crystal & space group & case & method & remark & result \\
\hline
gaseous Ni(CO)2(PF3) & - & name: dicarbonyl(trifluorophosphine)nickel & PBE0-D3(BJ)//ωB97X-D3(BJ) & not checked against measurements & vertical electron affinity EA_v 1.13 eV; adiabatic electron affinity EA_ad 1.42 eV; anion vertical detachment energy 1.63 eV \\
reaction Ni(CO)* → Ni* + CO* on Si-terminated NiSi$_{2}$(111) & - & - & rev-vdW-DF2 & this method missed its lab check; no saddle was found on the path & energy barrier of the proposed pathway from the adsorbed reactant 1.35 eV \\
wurtzite GaN & P63mc & Ge on N's site, charge +1, spin 1, about C3v symmetry, nucleus: Ga with 4 N at 1.96 Å, 3.31 Å from the atom with the most spin & HSE06 & - & ⁶⁹Ga quadrupolar coupling constant C$_{Q}$ 1.01 MHz; η$_{Q}$ 0.00; integrated spin magnetization in the atom's Voronoi volume -0.003 electrons; spin-up minus spin-down s occupation in the atom's PAW sphere -0.001 electrons; PAW-sphere p spin population of the atom 0.001 electrons \\
two-atom system of uncharged Cu and Rh in free space & - & lowest electronic state found, head-on collision, by centre-of-mass energy & scalar-relativistic PBE0 & not checked against measurements & minimum interatomic separation R$_{min}$ in a collision at 1000 eV 0.608 Å; minimum interatomic separation R$_{min}$ in a collision at 3000 eV 0.4367 Å \\
lanthanum-doped tetragonal Hf$_{0.5}$Zr$_{0.5}$O$_{2}$ (space group P42/nmc) with La on 6.25% of its cation sites and compensating vacancies on 1.56% of its O sites & - & clamped to the polar phase's (111) plane at +3% biaxial strain, in its own lowest orientation, one quasi-random Hf15Zr15La2O63 cell & HSE06 on r²SCAN+rVV10 geometries & not checked against measurements; the tetragonal cell is distorted, and is tetragonal only on average & calculated E$_{g}$ (counting any defect levels) 5.46 eV \\
amorphous InGaZnO4 of low density (4.75 g/cm³) & - & O atom (bonded to 1 In, 1 Ga and 2 Zn at 1.90 to 2.48 Å), defect-free, quenched sample 2 & LAK on r²SCAN geometries & such values missed their lab check; a learned potential made the glass & ¹⁷O C_Q 2.84 MHz \\
silver atom in place of aluminum at the Σ5 [001](210) symmetric tilt grain boundary in L12 Al$_{3}$Sc & - & one solute atom per 1.12 nm² & r2SCAN & not checked against measurements & min E$_{seg}$ vs. substitutional solute in bulk Al$_{3}$Sc (E$_{seg}$ < 0: segregation favored) -0.59 eV \\
Mo(110)-(2×1) with 0.5 ML of O in threefold hollow sites & - & C atom (in C4H10AlO; bonded to H, O and 2 C) of reacted AlMe2(OiPr) (split into C4H10AlO (on Mo and O) and CH3 (on Mo)), coverage 0.89 per nm² & PBEsol ΔSCF on r²SCAN+rVV10 geometries & its lab check passed, but had no case like this; other products may be lower & C 1s core-level binding energy (CLBE, Fermi-level reference, aligned to one measured peak) 286.41 eV \\